DFT results

With HSE06+D3, we obtain for Ga3TeSeS (Cm) an atomic volume of 26.5 Å^3/atom.

With MACE-MPA-0 (machine-learned potential), we obtain for NaSr2O6I (Fm-3m) an atomic volume of 13.9 Å^3/atom.

Calculations on intermetallic Ti4Co5Cu (P4/mmm) with EAM (force field) (remark: doubtful: it relaxed to a cell whose proportions differ from the given one's by over 8%) yield an atomic volume of 13.6 Å^3/atom.

With PET-MAD-S 1.6 (machine-learned potential), we obtain for the palladium gallium germanide Pd8GaGe2 (Immm) an atomic volume of 15.1 Å^3/atom.